Calculated properties

InS4Ti2 [Fd-3m], double counting: fixed, bands: pbesol, kelvin: 600 | PBEsol+DMFT at 600 K with a fixed double counting | DMFT magnetic-ion character of the band-edge states (lesser of the two edge values, 0 if there is no gap or a broad band defines it) 0.00 %
Lu2Y2FeCo3C4 [P-4m2], double counting: fixed, bands: r2scan, kelvin: 600 | r2SCAN+DMFT at 600 K with a fixed double counting | DMFT magnetic-ion character of the band-edge states (lesser of the two edge values, 0 if there is no gap or a broad band defines it) 0.00 %